According to PET-OMat-S (machine-learned potential), NiCo$_{2}$SiGe [P-6m2, #187] has a mean atomic volume of 12 Å^3/atom.
At the r²SCAN level, SrPdCd4 [F-43m] shows a density of 7.975 g/cm³, a mean nearest-neighbour distance of 3.015 Å, a cell length a of 8.124 Å and a mean distance between the cadmium site and the 6 closest atoms of 2.872 Å.
At the PBEsol level, KCuAgBiCl6 [R3] (remark: doubtful: the cell and its end members may not have kept one structure) shows a mixing energy relative to KCu$_{2}$BiCl$_{6}$ and KAg$_{2}$BiCl$_{6}$ in the R-3 structure of 1.103 meV/atom.
At the HSE06 level, AgGa$_{7}$ [Fm-3m, #225] shows a near-Fermi-level density of states (DOS, window half-width ≈ 0.2 eV) of 0.267 states/eV per atom.
According to PBEsol, Cs2ZnGeCl6 [Fm-3m] has a Debye temperature from elastic constants of 236.1 K.
At the PBE0 level, CsRbK$_{2}$Au$_{2}$Sb$_{2}$ [Pm, #6] ((001)-plane biaxial strain: -0.5%) shows a calculated minimum vertical band gap of 2.276 eV.
According to HSE06, CuAgIn$_{2}$S$_{4}$ [I-4, #82] has a mean atomic volume of 23 Å^3/atom.
According to MGGAC, ScAlPAs [P-4m2, #115] has a hole effective mass m$_{h}$* harmonically averaged over directions of 1.021 m0.
According to LDA (VWN), NiSn [P6$_{3}$/mmc, #194] has a near-Fermi-level density of states (DOS, window half-width ≈ 0.4 eV) of 0.518 states/eV per atom.
At the PBEsol+D3(BJ)-ATM level, MgTe [F-43m] (+2% uniaxial strain along [001]) shows an E(ε) − E(0) of 0.761 meV/atom and an axial stress under uniaxial loading (tensile positive) of 0.394 GPa.
According to r2SCAN+rVV10, NbTiB$_{4}$ [P6/mmm, #191] (constrained to the ZrTiB$_{4}$ lattice) has a near-Fermi-level density of states (DOS, window half-width ≈ 0.2 eV) of 0.270 states/eV per atom, a Drude ħω_p (rms average over x, y and z) of 6.506 eV, an in-plane Drude plasma frequency of 6.574 eV, a Drude plasma frequency for light polarized along c of 6.367 eV, a directionally averaged resistivity–mean free path product of 9.177 10⁻¹⁶ Ω m² and a resistivity–mean free path product in the basal plane of 8.966 10⁻¹⁶ Ω m².
At the LDA level, α-GeTe [R3m, #160] ([11-20]–[1-100] shear strain: +5.4%) shows an E(ε) − E(0) of 10.34 meV/atom and a τ of 2.265 GPa.
According to HSE06, Rb4Li2BiSb [Amm2] has a calculated bandgap energy of 1.0 eV.
According to LDA, Ba2SrCaSe4 [Cmmm] has an ε(0) of 16.
According to r²SCAN, Sc5SbP4 [Immm] has a lowest optical phonon frequency at Γ (imaginary shown as negative) of 85.22 cm⁻¹.
At the PBEsol level, Ca$_{3}$VO$_{4}$ [Cmmm, #65] (remark: not the ground state) shows a modulus of rigidity (Hill average) of 86.87 GPa, a Hill Young's modulus E$_{H}$ of 212.9 GPa, a highest phonon frequency at q = 0 for the cell used in the calculation of 502.3 cm⁻¹, a largest single-site spin moment (m$_{max}$) of 2.254 Bohr magnetons, a VRH Poisson's ratio of 0.226 and a polycrystalline longitudinal sound velocity of 7.860 km/s.